Calculated properties

crystal & symmetry & theory & remark & net spin moment [Bohr magnetons per atom] \\
\hline
La$_2$Ag$_2$Zn & P4/mbm & r2SCAN & - & 0.0 \\
Y$_2$Ni$_2$Pb & Cmmm & r2SCAN & - & 0.0 \\
NdTl & Cmcm & PBE & 4f moments left out & 0.0 \\
CaNi$_3$B$_2$ & P6$_2$22 & PBE & - & 0.0 \\
AgTaCl$_6$ & R3 & r2SCAN+rVV10 & - & 0.0 \\
LaAg$_2$ & Imma & PBE & - & 0.0 \\
Ni(CN)$_2$ & Cmcm & r2SCAN+rVV10 & - & 0.0 \\
La$_4$C$_2$TeCl$_2$ & P$\bar{3}$m1 & r2SCAN+D4 & - & 0.0 \\
ordered Zr$_{0.5}$Ti$_{0.5}$O$_2$ & I4$_1$/amd & PBE & - & 0.0 \\
KNiO$_2$ & C2/c & r2SCAN+U & - & 0.0 \\
CsPd$_2$Se$_2$ & R$\bar{3}$m & HSEsol & - & 0.0 \\
BaGe2S4 & C2 & r2SCAN & - & 0.0 \\